According to PBEsol+D3(BJ), ordered In0.25Ga0.75Sb [P3m1] (under biaxial strain of -1.5% in the (0001) plane) has a strain energy per atom of 5.230 meV per atom and a mean in-plane stress σ_∥ (positive = tensile) of -1.796 GPa.
At the LDA level, a 2D sheet of CdTeMoO6 (+3% in-plane uniaxial strain perpendicular to the shortest lattice vector) shows an electron affinity χ of 4.99 eV.
At the PBE level, Mg2ZnO3 [C2/m] (under biaxial strain of -0.75% in the (001) plane) shows an a-axis lattice constant of 13.08 Å, a lattice constant b of 3.008 Å, a cell parameter along the c axis of 6.072 Å, a ρ_calc of 4.629 g/cc, a mean distance to the closest neighbouring atom of 2.115 Å and a minimum distance from O to its nearest neighbors of 2.107 Å.
At the PBE level, In5AlAs6 [Cm] shows a volume per atom of 28.5 Å^3/atom.